Computed values

formula; space group; case; functional; remark; energy of substitution [eV]
CoNiSi4; #166; Ru substituting for Co, sublattice concentration 1/4; PET-OMat-S (machine-learned potential); -; 0.7
CoAlO3; #148; In substituting for Al, sublattice concentration 1/8; PBEsol; -; 4.6
Mn2IrGe; #216; Sn substituting for Ge, sublattice concentration 1/8; PET-OMat-S (machine-learned potential); -; 0.8
CdZn2S3; R3; Cl substituting for S (site 4 of 4), 1 in 12; LDA; doubtful: it includes the strain energy of another functional's geometry; 1.5
CdSiCTe; R3m; Al substituting for Cd, 1 in 7; PBEsol; -; -1.9
GeSi2; #164; P substituting for Ge, biaxial ε∥ = +1% in (0001) ({111} in cubic indices), 1/8 substitution; SevenNet-0 (machine-learned potential); -; -0.1
rutile GeO2; P42/mnm; Sb substituting for Ge, 1 in 8; SevenNet-0 (machine-learned potential); -; 1.6
Cd2HgTe3; #6; In substituting for Cd (site 4 of 4), sublattice concentration 1/8; SevenNet-0 (machine-learned potential); -; 0.2
Y2Se2HI; #25; S substituting for Se (10-fold site), sublattice concentration 1/8; PBEsol; doubtful; -0.3
ordered Al0.5In0.25Ga0.25P0.75As0.25; #8; Cd substituting for Al (next to 2 As and 2 P), sublattice concentration 1/12; r²SCAN+D3(BJ)-ATM; -; 2.1
HfTiTe4; P-3m1; Ta substituting for Hf, 1 in 4; PBE+D3(BJ); -; 1.5
Bi4Sb2STe8; P-1; Sn substituting for Bi (next to 2 S and 4 Te), 1 in 8; LDA; doubtful: it includes the strain energy of another functional's geometry; 0.1
ordered Ge0.5Si0.5C; #115; In substituting for Ge, sublattice concentration 1/8; r2SCAN; doubtful: it includes the strain energy of another functional's geometry; 2.7
ordered In0.5Ga0.5Se0.75Te0.25; #1; P substituting for Se (site 1 of 3), +1% biaxial strain in the (100) plane (indexed on the ordered cell), 1 in 12; r²SCAN+rVV10; -; 1.5
tetragonal SnO; -; Li substituting for Sn, sublattice concentration 1/16; LDA; doubtful: it includes the strain energy of another functional's geometry; -1.0
Be3P2; Ia-3; Al substituting for Be, 1 in 24; r²SCAN+D3(BJ)-ATM; doubtful; 1.3
HfSe2; -; I substituting for Se in a sheet, in-plane biaxial strain ε = -0.8%, substitution fraction 1/24; SevenNet-0 (machine-learned potential); -; 0.3
ordered AlSe0.5S0.5; #187; C substituting for Al (next to 1 Al and 3 S), sublattice concentration 1/16; PBE+D3(BJ); -; 5.1
AuAg3; #194; Pd substituting for Au, sublattice concentration 1/6; PBEsol; doubtful; 0.1
SnPtSSe3; #156; N substituting for S, sublattice concentration 1/4; LDA; doubtful: it includes the strain energy of another functional's geometry; 2.0
cubic ZnS; -; P substituting for S, sublattice concentration 1/16; SCAN; doubtful: it includes the strain energy of another functional's geometry; 2.7
ordered Ta0.25Nb0.75C; #25; vanadium substituting for Ta, sublattice concentration 1/4; PBEsol; -; 0.6
ordered SrZr0.5Ti0.5O3; #87; N substituting for O (6-fold site), sublattice concentration 1/24; PBEsol; -; 5.5
ordered SnS0.4Se0.6; #12; As substituting for S, sublattice concentration 1/6; PW91; -; 1.0